Calculated properties

CaPuO$_4$ (R$\bar{3}$m, no. 166), neutral oxygen monovacancy (10-fold site), 24-site supercell
functional: OFR2
net spin magnetic moment per cell: 10 Bohr magnetons
maximum local spin moment: 3.077 Bohr magnetons

Rb$_2$Sb$_2$SSe$_3$ (P1, no. 1), chlorine dopant on a selenium site (site 2 of 3), substituted fraction x = 1/12
functional: PBEsol
net spin magnetic moment per cell: 1 Bohr magnetons
maximum local spin moment: 0.273 Bohr magnetons

stannite copper cadmium germanium selenide, molybdenum dopant on a germanium site, substituted fraction x = 1/5
functional: PBEsol
net spin magnetic moment per cell: 1.926 Bohr magnetons
maximum local spin moment: 1.196 Bohr magnetons

orthorhombic cadmium stannate, zinc dopant on a tin site, substituted fraction x = 1/4
functional: r²SCAN
net spin magnetic moment per cell: 2 Bohr magnetons
maximum local spin moment: 0.285 Bohr magnetons

NaBa4B3N6 (Im-3m), neutral N interstitial, 28-atom cell
functional: PBEsol+D3(BJ)
net spin magnetic moment per cell: 1 Bohr magnetons
maximum local spin moment: 0.294 Bohr magnetons

double perovskite Sr2AlTaO6 (Fm-3m), Bi substituting for Sr, 1 in 8
functional: r²SCAN
net spin magnetic moment per cell: 1 Bohr magnetons
maximum local spin moment: 0.318 Bohr magnetons

wolframite-type scandium niobate, nickel dopant on a scandium site, substituted fraction x = 1/4
functional: TASK
net spin magnetic moment per cell: 3.01 Bohr magnetons
maximum local spin moment: 2.004 Bohr magnetons

Bi2S3 (P-1), Ti substituting for Bi (site 2 of 3), 1 in 12
functional: vdW-DF-cx
remark: doubtful: the moment doesn't fit the electron count, so bands are partly filled on this k-mesh
net spin magnetic moment per cell: 0.836 Bohr magnetons
maximum local spin moment: 0.666 Bohr magnetons